DFT results

crystal & case & method & remark & result \\
\hline
wurtzite GaN in which Be replaces 8.33% of the cations and O replaces 8.33% of the anions & unstressed, disorder represented by a single Ga$_{44}$Be$_{4}$N$_{44}$O$_{4}$ quasirandom cell & r2SCAN+rVV10 & - & mean Bader charge of Ga 1.68 e; mean Bader charge of Be 1.74 e; mean Bader charge of N -1.71 e; mean Bader charge of O -1.41 e \\
gaseous RuEt(CO)2 & name: dicarbonyl(ethyl)ruthenium & binary-encounter-Bethe (BEB) theory on Hartree-Fock orbitals with an ωB97M-V threshold & not checked against measurements; Hartree-Fock's electronic state may differ from DFT's & electron-impact ionization rate coefficient (Maxwellian electrons, kT = 2 eV) 4.7e-16 m³/s; electron-impact ionization rate coefficient (Maxwellian electrons, kT = 3 eV) 3.3e-15 m³/s; electron-impact ionization rate coefficient (Maxwellian electrons, kT = 5 eV) 2e-14 m³/s; electron-impact ionization rate coefficient (Maxwellian electrons, kT = 10 eV) 1e-13 m³/s \\
gas-phase ion-pair formation e⁻ + NbMe3 → NbMe2⁺ + CH3⁻ + e⁻ & - & ωB97M-V//ωB97X-D3(BJ) & not checked against measurements & thermochemical threshold energy at 0 K 9.38 eV \\
amorphous Si$_{3}$N$_{4}$ surface with 4.3 NH$_{2}$ nm⁻² and 4.3 NH nm⁻² & dichlorobis(cyclopentadienyl)hafnium adsorbed on a full inhibitor layer of acetic acid (bound by AcOH + NH2* → C2H3O2* + NH3; 4.3 per nm²), less one molecule per cell,, slab cell with a surface area of 1.16 nm² & r2SCAN+rVV10 & one patch of a glass that a learned potential made; the slab has a lower form & shortest distance from the molecule's H to an inhibitor's O 2.42 Å; height of the precursor's Hf above the undisturbed layer's top heavy atom 1.4 Å; net Bader charge of the adsorbed molecule 0.01 e \\